DFT results

Q: What does LDA give for PNSe (I212121, orthorhombic) (remark: without LO-TO splitting)?
A: The highest optical phonon frequency at Γ is 1092 cm⁻¹.

Q: What does DD-PBE0 give for Sb2GeO5 (Cmc21, orthorhombic)?
A: The calculated band gap is 4.05 eV.

Task: estimate the SevenNet-0 (machine-learned potential) result for K2TiTeO6 (Fm-3m).
Answer: bulk modulus B 144 GPa

Q: What does r2SCAN+D3(BJ) give for RhInBr6 (C2, monoclinic) (remark: without LO-TO splitting)?
A: The highest optical phonon frequency at Γ is 257 cm⁻¹.